First-principles data

formula & space group & case & functional & result \\
\hline
rhombohedral perovskite LaAlO$_3$ & - & Li substitutional on Al ($\mathrm{Li_{Al}}$) & DD-RSH-CAM & distance from the Li atom to its nearest neighbour, O (charge +2) 1.79 Å; displacement of the Li atom from the lattice site (charge +2) 0.32 Å; distance from the Li atom to its nearest neighbour, O (charge 0) 1.84 Å; displacement of the Li atom from the lattice site (charge 0) 0.25 Å; distance from the Li atom to its nearest neighbour, O (charge -2) 2.02 Å; displacement of the Li atom from the lattice site (charge -2) 0.00 Å \\
YAG (Y$_3$Al$_5$O$_{12}$) & Ia$\bar{3}$d & Li in an interstitial position ($\mathrm{Li_{i}}$) & HSE & distance from the Li atom to its nearest neighbour, O (charge +1) 1.80 Å; distance from the Li atom to its nearest neighbour, O (charge 0) 1.80 Å \\
MgAl$_2$O$_4$ spinel & - & Li substitutional on Al ($\mathrm{Li_{Al}}$) & HSE & distance from the Li atom to its nearest neighbour, O (charge +1) 1.88 Å; displacement of the Li atom from the lattice site (charge +1) 0.38 Å; distance from the Li atom to its nearest neighbour, O (charge 0) 1.88 Å; displacement of the Li atom from the lattice site (charge 0) 0.33 Å; distance from the Li atom to its nearest neighbour, O (charge -1) 1.92 Å; displacement of the Li atom from the lattice site (charge -1) 0.19 Å \\
HfZrO$_4$ & P2$_1$ & Li substitutional on Hf ($\mathrm{Li_{Hf}}$), ordered phase of the alloy & DD-RSH-CAM & distance from the Li atom to its nearest neighbour, O (charge +1) 1.92 Å; displacement of the Li atom from the lattice site (charge +1) 0.53 Å; distance from the Li atom to its nearest neighbour, O (charge 0) 1.86 Å; displacement of the Li atom from the lattice site (charge 0) 0.55 Å; distance from the Li atom to its nearest neighbour, O (charge -1) 1.94 Å; displacement of the Li atom from the lattice site (charge -1) 0.34 Å \\